Relaxed structures from a DFT study of these cases:
- bis(ethylcyclopentadienyl)ruthenium adsorbed on a full inhibitor layer of aniline (bound by aniline + OH* → C6H6N* + H2O; 4.3 per nm²) on amorphous InGaZnO4 with 6.9 OH per nm²
- the reaction O-H* + Ru(EtCp)2 → O-Ru(EtCp)* + EtCpH (Ru(EtCp)2 = bis(ethylcyclopentadienyl)ruthenium) at a full inhibitor layer of aniline (bound by aniline + OH* → C6H6N* + H2O; 4.3 per nm²) on amorphous InGaZnO4 with 6.9 OH per nm²
- the reaction [C6H5N]H* + Ru(EtCp)2 → [C6H5N]Ru(EtCp)* + EtCpH (Ru(EtCp)2 = bis(ethylcyclopentadienyl)ruthenium) at a full inhibitor layer of aniline (bound by aniline + OH* → C6H6N* + H2O; 4.3 per nm²) on amorphous InGaZnO4 with 6.9 OH per nm²
- bis(ethylcyclopentadienyl)ruthenium adsorbed on a full inhibitor layer of aniline (bound by aniline + OH* → C6H6N* + H2O; 4.3 per nm²), less one molecule per cell, on amorphous InGaZnO4 with 6.9 OH per nm²
- the reaction O-H* + Ru(EtCp)2 → O-Ru(EtCp)* + EtCpH (Ru(EtCp)2 = bis(ethylcyclopentadienyl)ruthenium) at a full inhibitor layer of aniline (bound by aniline + OH* → C6H6N* + H2O; 4.3 per nm²), less one molecule per cell, on amorphous InGaZnO4 with 6.9 OH per nm²
- the reaction [C6H5N]H* + Ru(EtCp)2 → [C6H5N]Ru(EtCp)* + EtCpH (Ru(EtCp)2 = bis(ethylcyclopentadienyl)ruthenium) at a full inhibitor layer of aniline (bound by aniline + OH* → C6H6N* + H2O; 4.3 per nm²), less one molecule per cell, on amorphous InGaZnO4 with 6.9 OH per nm²

They can include metastable forms and reference structures, such as a clean host or a free molecule. Learned potentials proposed many of the starting structures, and made any amorphous part.

A slab (C38Ga12H52In12N4O51RuZn12), relaxed in r2SCAN+rVV10 with the first 49 atoms held:
182
Lattice="10.829 0 0 0.3179 10.7511 0 0 0 32.5" pbc="T T F"
H 6.159 1.301 6.038
H 9.985 6.903 6
O 6.706 1.677 6.732
H 1.831 8.44 6.737
O 10.09 6.826 6.95
O 8.868 9.608 7.05
H 6.772 5.285 7.134
O 2.513 8.651 7.381
H 3.297 10.146 7.561
Zn 3.717 7.121 7.902
Zn 6.086 3.032 8.03
O 6.423 4.947 7.963
O 2.601 5.678 8.016
In 7.698 0.346 8.124
Zn 0.766 6.134 8.088
Ga 9.493 8.29 8.071
O 3.888 10.652 8.162
O 5.386 7.717 8.442
O 4.489 2.702 9.114
O 0.259 7.92 9.051
O 1.716 3.176 9.243
Zn 1.709 9.127 9.236
Ga 4.83 9.322 9.173
O 7.258 2.042 9.269
In 2.622 1.39 9.402
H 9.552 5.044 9.396
O 10.501 5.272 9.447
O 6.345 10.305 9.376
O 8.415 7.617 9.45
In 3.377 4.463 9.578
In 6.727 6.307 9.645
O 9.246 10.389 9.787
O 0.994 0.127 9.881
O 3.435 8.629 10.243
In 5.629 1.426 10.6
O 8.09 4.944 10.619
O 4.987 5.459 10.582
Ga 10.218 0.599 10.681
O 9.913 2.411 10.734
Zn 8.079 2.971 10.749
In 10.23 7.105 10.838
In 7.68 9.351 10.783
In 0.573 3.853 10.89
O 3.678 0.929 11.12
O 2.184 5.177 11.183
Zn 4.381 7.154 11.381
O 6.287 7.765 11.385
O 6.467 2.804 11.964
Zn 2.419 8.977 11.968
O 0.56 8.518 11.863
O 6.586 0.067 11.979
O 1.541 2.37 12.154
O 10.412 5.547 12.212
Zn 5.68 4.575 12.274
Ga 8.691 4.98 12.441
O 9.959 0.362 12.515
O 8.757 8.317 12.467
Ga 2.905 1.222 12.86
O 3.299 7.324 12.91
Ga 7.103 7.538 13.069
Ga 10.27 9.36 13.061
O 8.934 3.314 13.2
O 7.187 5.716 13.213
In 2.263 5.424 13.293
O 3.057 10.132 13.295
In 10.771 2.176 13.517
In 6.61 1.239 13.609
O 4.246 4.589 13.619
O 4.49 1.615 13.838
Zn 4.129 8.621 14.121
O 6.037 8.442 14.243
O 1.617 1.363 14.54
O 0.979 4.051 14.57
Ga 4.76 3.221 14.693
O 10.837 9.594 14.781
O 1.405 6.522 14.939
O 6.626 2.913 14.998
Ga 8.422 3.352 15.005
Zn 1.924 10.272 15.035
O 7.805 10.744 15.098
O 9.661 2.026 15.411
H 1.93 7.22 15.366
O 9.097 4.918 15.608
O 3.007 8.786 15.748
Ga 6.978 9.207 15.653
H 3.836 5.676 15.821
Zn 9.236 0.244 15.924
Ga 0.282 5.245 15.943
O 8.313 7.966 15.854
In 1.631 2.643 16.206
Zn 10.338 8.394 16.21
N 3.85 3.059 16.368
H 3.577 9.203 16.41
Ga 8.544 6.323 16.675
H 4.168 2.184 16.786
C 3.96 5.441 16.873
O 10.366 6.675 16.93
O 1.872 0.701 17.036
N 5.712 9.39 17.041
H 0.625 10.382 17.138
C 4.023 4.118 17.293
H 5.348 8.482 17.306
H 6.866 0.855 17.364
O 0.819 4.167 17.382
N 10.528 10.014 17.397
H 3.882 7.471 17.473
H 10.266 2.449 17.564
C 4.039 6.457 17.813
H 2.276 0.551 17.897
H 7.003 4.82 17.89
N 7.354 5.763 17.995
C 5.678 10.259 18.112
C 6.207 0.627 18.198
H 9.498 1.238 18.588
C 10.026 2.197 18.59
C 4.154 3.826 18.647
H 1.688 6.576 18.64
H 1.899 9.348 18.608
H 7.511 8.289 18.705
H 8.356 3.727 18.833
C 10.647 9.826 18.788
H 4.149 2.794 18.974
H 9.916 7.072 18.978
H 4.107 9.193 19.135
C 4.23 6.177 19.153
C 4.784 10.04 19.182
C 9.222 3.26 19.268
C 7.227 6.246 19.28
C 1.086 9.51 19.308
H 8.603 10.216 19.318
C 6.243 1.396 19.352
H 1.291 1.658 19.389
H 6.95 2.214 19.409
C 1.132 6.379 19.54
C 7.303 7.621 19.533
C 0.357 2.176 19.553
C 4.28 4.85 19.561
Ru 10.947 4.443 19.745
C 10.554 6.594 19.69
C 9.59 9.961 19.688
H 4.329 6.975 19.881
H 6.882 4.338 20.215
C 4.488 0.089 20.315
C 5.401 1.133 20.427
C 6.957 5.406 20.377
H 4.413 4.604 20.607
C 9.485 3.2 20.664
C 1.636 5.813 20.734
C 1.294 9.358 20.668
C 10.733 2.502 20.84
C 7.043 8.134 20.793
H 7.051 9.208 20.931
H 2.652 5.58 20.978
C 10.187 6.108 20.957
H 2.281 9.087 21.031
C 9.805 9.81 21.053
H 4.118 10.628 21.126
H 5.438 1.745 21.321
H 9.192 6.124 21.373
H 8.871 3.606 21.455
C 0.53 5.601 21.606
C 6.708 5.923 21.637
C 11.065 9.512 21.556
H 8.972 9.929 21.735
H 1.134 1.181 21.912
C 6.737 7.297 21.862
C 0.571 2.095 22.123
H 1.305 2.84 22.43
H 6.48 5.243 22.453
H 0.389 9.401 22.623
H 6.525 7.705 22.842
H 9.708 1.044 22.967
C 0.611 5.248 23.053
C 10.416 1.822 23.255
H 10.588 4.631 23.344
H 1.517 4.672 23.257
H 9.841 2.709 23.523
H 1.472 7.156 23.633
H 10.541 7.105 23.728
C 0.621 6.525 23.898
H 0.115 1.487 24.15
H 0.687 6.287 24.961

A slab (C31Ga12H42In12N4O51RuZn12), relaxed in r2SCAN+rVV10 with the first 49 atoms held:
165
Lattice="10.829 0 0 0.3179 10.7511 0 0 0 32.5" pbc="T T F"
H 6.159 1.301 6.038
H 9.985 6.903 6
O 6.706 1.677 6.732
H 1.831 8.44 6.737
O 10.09 6.826 6.95
O 8.868 9.608 7.05
H 6.772 5.285 7.134
O 2.513 8.651 7.381
H 3.297 10.146 7.561
Zn 3.717 7.121 7.902
Zn 6.086 3.032 8.03
O 6.423 4.947 7.963
O 2.601 5.678 8.016
In 7.698 0.346 8.124
Zn 0.766 6.134 8.088
Ga 9.493 8.29 8.071
O 3.888 10.652 8.162
O 5.386 7.717 8.442
O 4.489 2.702 9.114
O 0.259 7.92 9.051
O 1.716 3.176 9.243
Zn 1.709 9.127 9.236
Ga 4.83 9.322 9.173
O 7.258 2.042 9.269
In 2.622 1.39 9.402
H 9.552 5.044 9.396
O 10.501 5.272 9.447
O 6.345 10.305 9.376
O 8.415 7.617 9.45
In 3.377 4.463 9.578
In 6.727 6.307 9.645
O 9.246 10.389 9.787
O 0.994 0.127 9.881
O 3.435 8.629 10.243
In 5.629 1.426 10.6
O 8.09 4.944 10.619
O 4.987 5.459 10.582
Ga 10.218 0.599 10.681
O 9.913 2.411 10.734
Zn 8.079 2.971 10.749
In 10.23 7.105 10.838
In 7.68 9.351 10.783
In 0.573 3.853 10.89
O 3.678 0.929 11.12
O 2.184 5.177 11.183
Zn 4.381 7.154 11.381
O 6.287 7.765 11.385
O 6.467 2.804 11.964
Zn 2.419 8.977 11.968
O 0.565 8.52 11.832
O 6.582 0.073 11.991
O 1.533 2.358 12.164
O 10.411 5.54 12.196
Zn 5.669 4.571 12.285
Ga 8.691 4.99 12.427
O 9.979 0.341 12.541
O 8.761 8.312 12.469
Ga 2.903 1.225 12.864
O 3.301 7.33 12.911
Ga 7.104 7.532 13.062
Ga 10.294 9.33 13.077
O 8.926 3.323 13.191
O 7.186 5.71 13.209
In 2.26 5.425 13.269
O 3.062 10.145 13.273
In 10.757 2.182 13.523
In 6.545 1.268 13.614
O 4.247 4.62 13.641
O 4.445 1.684 13.911
Zn 4.118 8.606 14.142
O 6.043 8.419 14.245
O 0.995 4.058 14.521
O 1.579 1.327 14.568
H 1.043 7.517 14.676
Ga 4.748 3.296 14.778
O 1.257 6.573 14.763
O 11.002 9.289 14.755
O 6.622 2.955 15.017
Ga 8.41 3.443 14.986
Zn 1.907 10.24 15.032
O 7.389 0.003 15.116
O 9.629 2.113 15.445
O 9.121 5.016 15.554
H 3.653 5.815 15.737
Ga 6.934 9.174 15.682
Ga 0.257 5.345 15.834
O 3.165 8.998 15.789
O 8.3 7.999 15.969
Zn 9.001 0.449 16.055
In 1.61 2.648 16.163
Zn 10.266 8.516 16.387
H 3.816 9.393 16.39
N 3.858 3.246 16.489
Ga 8.591 6.35 16.749
C 3.533 5.638 16.799
H 6.217 1.029 16.869
H 4.211 2.443 17.014
O 10.403 6.723 17.011
N 5.69 9.275 17.101
O 1.58 0.856 17.25
O 0.916 4.268 17.214
H 2.74 7.575 17.168
C 3.737 4.369 17.332
H 5.402 8.364 17.447
N 10.259 10.198 17.421
H 0.375 10.628 17.385
C 3.042 6.642 17.627
C 5.791 0.788 17.838
H 7.324 4.576 17.848
N 7.418 5.576 17.967
H 2.042 0.82 18.093
C 5.615 10.244 18.074
H 6.17 2.725 18.623
C 3.607 4.167 18.726
H 8.374 1.132 18.778
C 5.775 1.739 18.843
C 9.894 10.115 18.798
H 7.432 8.085 18.877
C 2.929 6.467 19.007
H 9.835 2.961 19.123
H 3.875 3.205 19.138
H 10.989 8.294 19.129
Ru 1.352 4.604 19.226
C 7.103 5.985 19.249
C 5.019 9.988 19.323
C 8.771 0.333 19.393
H 4.61 9.002 19.515
C 3.363 5.258 19.603
H 2.638 7.302 19.634
C 7.143 7.339 19.613
C 10.397 9.078 19.594
H 9.516 5.587 19.725
C 10.413 3.53 19.837
H 0.625 0.995 19.924
H 6.777 3.997 20.011
C 5.246 1.462 20.099
C 10.268 4.921 20.116
H 2.258 1.585 20.222
C 6.759 5.054 20.247
C 4.691 0.202 20.317
C 0.72 3.021 20.548
C 1.227 1.614 20.591
H 3.65 5.213 20.645
C 8.492 0.295 20.753
H 5.244 2.214 20.88
C 6.823 7.737 20.904
C 0.487 5.281 21.038
C 10.117 9.044 20.953
H 6.865 8.79 21.146
H 7.867 1.065 21.191
C 1.251 4.113 21.315
H 4.571 10.714 21.281
C 6.441 5.461 21.531
H 0.656 6.263 21.453
C 9.33 10.028 21.541
H 10.503 8.235 21.562
C 6.458 6.81 21.874
C 1.2 1.041 22.01
H 2.111 4.055 21.967
H 1.818 10.743 22.001
H 6.192 4.713 22.277
H 0.197 1.098 22.434
H 9.113 9.991 22.602
H 1.881 1.586 22.667
H 6.213 7.13 22.879
